Calculated properties

- IrF<sub>4</sub> on Ir(100): detailed balance with unit sticking on r2SCAN+rVV10//rev-vdW-DF2 (remark: the same calculation in rev-vdW-DF2 missed its lab check on binding energies) log10 of the desorption rate constant in s⁻¹ (200 °C) -17.9, log10 of the desorption rate constant in s⁻¹ (300 °C) -11.8, log10 of the desorption rate constant in s⁻¹ (400 °C) -7.5
- MoOI adsorbed on Si-terminated Mo5Si3(110): detailed balance with unit sticking on r2SCAN+rVV10//rev-vdW-DF2 (remark: the same calculation in rev-vdW-DF2 missed its lab check on binding energies) log10 of the desorption rate constant in s⁻¹ (200 °C) -37.6, log10 of the desorption rate constant in s⁻¹ (300 °C) -27.7, log10 of the desorption rate constant in s⁻¹ (400 °C) -20.8